According to HISS, an As dangling bond (backed by one As, one Ga and one In) with added H near the interface of Al2O3 on As-terminated In0.5Ga0.5As(001) (at a depth of 0.9 Å in In0.5Ga0.5As, measured from interface 1 between its upper As-terminated (001) face and Al2O3) (remark: one site in one model; a lower structure may be missing; includes a wider rearrangement of the stack; the defect moves or rebonds away from this site; the same calculation in HSE06 missed its lab check) has a (0/-2) charge transition level above the VBM of In0.5Ga0.5As of 0.77 eV.